Formula  Space group  System  Method  Remark  Result
BaSr2PN  P63/mmc  (11-22) surface  r²SCAN  perhaps lowered by a distortion  surface energy 0.65 J/m²
Cd3SiAs3  P2/c, #13  -  r2SCAN+rVV10  -  calculated band gap 0.00 eV